| Crystal | Symmetry | Case | measured | Theory | Remark | Result |
|---|---|---|---|---|---|---|
| B2ClBr5 | #6 | - | - | HSE06+D3 | - | shortest distance from Cl to its first shell of neighbours 1.728 Å; longest distance from Cl to its first shell of neighbours 1.728 Å |
| AgMnInTe3 | P1 | +3% biaxial strain in the (100) plane | - | r²SCANh | - | calculated band gap 1.24 eV |
| Cd3Te2Se | #36 | - | - | DFT (r2SCAN) | - | mean lattice thermal conductivity at 300 K 4.137 W/(m K); mean lattice thermal conductivity at 300 K with a single isotope of each element 4.175 W/(m K) |
| BAl3Sb4 | #115 | - | - | DFT (PBEsol) | - | elastic constant C44 39.51 GPa; Poisson's ratio (Hill average) 0.274; Vickers hardness (empirical estimate) 4.953 GPa; longitudinal speed of sound in a polycrystal 4.798 km/s; transverse speed of sound in a polycrystal 2.679 km/s; elastic Debye temperature 298.6 K |
| WCo2 | #227 | - | - | SevenNet-0 (machine-learned potential) | without LO-TO splitting | highest zone-center phonon 402 cm⁻¹ |
| CaHg2Cd2S5 | #44 | - | - | DFT (r2SCAN) | - | lowest optical phonon at the zone centre (negative if imaginary) 21.01 cm⁻¹ |
| Al3BP3As | #25 | - | - | MGGAC | doubtful | electron effective mass 0.33 electron masses |
| Pd2GeO6 | #12 | - | - | TM | doubtful: it includes the strain energy of another functional's geometry | formation energy -0.86 eV per atom |
| Sn2S3Se | #12 | - | - | HISS | - | calculated band gap 1.69 eV |
| L12 TiAl3 | Pm-3m | +1% uniaxial strain along [110] | - | vdW-DF3-opt1 | - | lowest optical phonon at the zone centre (negative if imaginary) 250.7 cm⁻¹ |
| PtCu3 | Pm-3m | +1.2% biaxial strain in the (001) plane | - | hybrid DFT (HSE06) | - | lowest optical phonon at the zone centre (negative if imaginary) 133.6 cm⁻¹ |
| TaNbAs2P2 | #1 | - | - | DFT (r2SCAN) | - | lattice constant a 3.356 Å; lattice constant b 4.864 Å; lattice constant c 6.935 Å; density 7.875 g/cm³; mean distance to the nearest neighbour 2.521 Å; mean distance from As to its 6 nearest neighbours 2.688 Å |
| HoCo3B2 | P6/mmm | +3% uniaxial strain along [11-20] | unstrained HoCo3B2 (phase not stated): ordered moment 5.08 μB (for Ho, 4.5 K, neutron diffraction) | DFT (PBEsol) | - | largest spin moment on one atom 3.748 μB; uniaxial stress, positive in tension 7.918 GPa |
| zinc-blende CdTe | - | +1% equibiaxial strain in (111) | unstrained CdTe (zinc blende, F-43m): band gap 1.5 eV | vdW-DF2 | doubtful: the gap is so narrow that the bands may be crossed or inverted | calculated smallest direct gap 0.074 eV |
| LaNiGe2 | R-3m | - | - | HSE12s | - | calculated band gap 0.00 eV |
| KHI2 | #166 | - | - | optPBE-vdW | - | lowest optical phonon at the zone centre (negative if imaginary) 40.55 cm⁻¹ |
| Sc2RhZn | P4/mmm | - | - | r²SCAN+rVV10 | doubtful | mean Fermi velocity 4.350 10⁵ m/s |
| In4BiSb3 | #215 | - | - | PBEsol+D3(BJ) | doubtful: it includes the strain energy of another functional's geometry | energy of mixing from InSb and InBi in the F-43m structure 3.483 meV/atom |
| Hf2Co3Al | #166 | - | - | DFT (PBEsol) | - | density of states within about 0.2 eV of the Fermi level 0.790 states/eV per atom; shear modulus (Hill average) 91.02 GPa; Young's modulus (Hill average) 235.2 GPa; elastic constant C11 343.6 GPa; elastic constant C12 92.62 GPa; elastic constant C13 126.4 GPa |
| B2AsSb | #160 | +3% axial strain in the [1-100] direction | - | DFT (r2SCAN) | - | mean transverse strain -0.385 % |
| K2LiScI6 | I4/m | - | - | BEEF-vdW | doubtful | hole mass (harmonic mean over directions) 1.599 m_e |
| Ca2PtO4 | #74 | - | - | HSE12 | - | calculated smallest direct gap 3.387 eV |
| CuPN2 | I-42d | - | - | DFT (PBEsol) | - | calculated smallest direct gap 2.012 eV |
| Sr2PtGe | Amm2 | - | - | PET-OMAD-S (machine-learned potential) | - | shear modulus (Hill average) 19.60 GPa; Young's modulus (Hill average) 51.63 GPa; Poisson's ratio (Hill average) 0.317; longitudinal speed of sound in a polycrystal 3.306 km/s; transverse speed of sound in a polycrystal 1.712 km/s; elastic Debye temperature 189.1 K |